| crystal | symmetry | system | functional | remark | result | lab value |
|---|---|---|---|---|---|---|
| L12 Ni3Fe | - | (311) face, slab thickness = 5.3 Å | DFT (r2SCAN) | - | surface energy 2.71 J/m2 | - |
| SrAu2AgAl2 | P-3m1 | (11-20) surface, 8.8 Å film | HSE12s | - | work function 3.92 eV | - |
| MnCuGa | P63/mmc | iron incorporated on the copper sublattice, substitution level 1/12 | PET-OMat-S (machine-learned potential) | - | substitution energy 0.15 eV | - |
| T′-lanthanum copper oxide | - | bromine incorporated on the oxygen sublattice (6-fold site), substitution level 1/20 | r²SCAN+D3(BJ)-ATM | - | substitution energy 2.26 eV | - |
| GeSi4C5 | C2 | Al substituting for Ge, 1 in 4 | DFT-PBEsol | - | calculated widest gap near the Fermi level 0.504 eV; calculated gap between filled and empty levels 0.000 eV | - |
| In5Ga3Te8 | I4/mmm | neutral hydrogen interstitial, 32-atom cell, μi = μi(pure element) | DFT-PBEsol | - | defect formation energy 0.49 eV | - |
| Pt3Cu2 | P4/m | (110) face, slab thickness = 12.9 Å | DFT (r2SCAN) | - | work function 4.92 eV | - |
| Ba3CaNi | R-3m | - | DFT-PBEsol | - | density of states within about 0.4 eV of the Fermi level 0.888 states/eV per atom | - |
| TaNb7P8 | Cmm2 | oxygen incorporated on the phosphorus sublattice (site 3 of 5), with 6.25% oxygen | DFT-PBEsol | - | density of states within about 0.4 eV of the Fermi level 0.286 states/eV per atom | - |
| MgAu2ZnAl | P3m1 | - | DFT-PBEsol | - | energy of formation -0.41 eV/atom | - |
| ScTe | P4/nmm | (110) surface, 5.6 Å film | DFT-PBEsol | - | surface energy 0.37 J/m2 | - |
| Mg3CdZn2O6 | C222 | neutral Zn vacancy, 48-atom cell, from the pure elements | hybrid DFT (HSE06) | doubtful: it includes the strain energy of another functional's geometry | defect formation energy 7.05 eV | - |
| Mg2SeI2 | - | tellurium incorporated on the selenium sublattice in a sheet, substitution level 1/7 | hybrid DFT (HSE06) | - | electron affinity 3.33 eV | - |
| MnCoPt6 | P4/mmm | copper incorporated on the cobalt sublattice, substitution level 1/4 | DFT-PBEsol | not the ground state | density of states within about 0.4 eV of the Fermi level 1.071 states/eV per atom; spin polarisation near the Fermi level -13.89 %; net spin moment of the cell 25.73 μB; largest spin moment on one atom 3.742 μB | - |
| manganese monoboride | Cmcm | (001) face, slab thickness = 17.6 Å | HSEsol | - | calculated band gap 0.00 eV | bulk MnB (Pnma): band gap 0 eV (a metal, no gap) |
| Zr3Au | P4/mmm | (110) face, slab thickness = 11.3 Å | r²SCAN+SOC | - | surface energy 1.68 J/m2 | - |
| enargite-type copper selenophosphate | - | tin incorporated on the phosphorus sublattice, substitution level 1/4 | r²SCAN-L | - | calculated gap between filled and empty levels 0.000 eV | - |
| Nb5Se2 | I4/mmm | two-dimensional (2D) nanosheet, layer count 1 | rVV10 | - | cleavage energy 0.58 J/m2 | - |
| Sr5Cu2O8 | I4/mmm | neutral boron interstitial, 45-atom supercell | optB86b-vdW | doubtful: the moment doesn't fit the electron count, so bands are partly filled on this k-mesh | net spin moment of the cell 0.556 μB; largest spin moment on one atom 0.133 μB | - |
| FeCo2Al8 | Immm | (001) face, slab thickness = 15.9 Å | DFT (r2SCAN) | not the ground state; doubtful | work function 4.54 eV | - |
| PbSnTe2 | C2/m | - | hybrid DFT (HSE06) | - | calculated band gap 0.52 eV | - |
| FeCo4Ni7 | P-1 | (001) surface, 12.0 Å film | hybrid DFT (HSE06) | - | net moment 1.42 μB/atom | - |
| SrMg4Ga2 | Cmmm | (100) face, slab thickness = 6.8 Å | hybrid DFT (HSE06) | doubtful: it includes the strain energy of another functional's geometry | surface energy 0.90 J/m2 | - |
| YNi2Al3 | P6/mmm | neutral yttrium vacancy (6-fold site), 36-atom supercell | r²SCAN+SOC | - | density of states within about 0.4 eV of the Fermi level 0.426 states/eV per atom | - |
| linzhiite (iron disilicide) | - | nickel incorporated on the silicon sublattice, substitution level 1/16 | DFT (r2SCAN) | - | density of states within about 0.4 eV of the Fermi level 0.309 states/eV per atom | - |
| InSnGaF6 | P3 | Pb substituting for In, 25% Pb | hybrid DFT (HSE06) | - | calculated widest gap near the Fermi level 3.533 eV; calculated gap between filled and empty levels 0.000 eV | - |
| Co2Ge3O8 | C2/m | (100) surface, 9.5 Å film | hybrid DFT (HSE06) | - | surface energy 0.58 J/m2 | - |
| Cu2Al3 | P-3m1 | tantalum incorporated on the copper sublattice, substitution level 1/18 | HISS | - | density of states within about 0.4 eV of the Fermi level 0.212 states/eV per atom | - |
| TiPd2Zn | I4/mmm | vanadium incorporated on the titanium sublattice, substitution level 1/8 | DFT-PBEsol | doubtful: the average over energy may be far from the value at the Fermi level itself, and can even change the other way | density of states within about 0.4 eV of the Fermi level 0.696 states/eV per atom | - |
| Zr2Ti4MoN7 | P-1 | neutral nitrogen vacancy (next to 2 Mo and 4 Ti), 42-atom supercell | r²SCAN+D3(BJ) | - | density of states within about 0.4 eV of the Fermi level 0.345 states/eV per atom | - |
| WCoNi2 | I-4m2 | neutral nickel vacancy (site 1 of 2), 32-atom cell, μi = μi(pure element) | SevenNet-0 (machine-learned potential) | - | defect formation energy 1.79 eV | - |
| SrCuSn2 | - | (001)-oriented film, approx. thickness 9 Å, Al instead of the outermost Sn | hybrid DFT (HSE06) | - | density of states within about 0.2 eV of the Fermi level 0.321 states/eV per atom | - |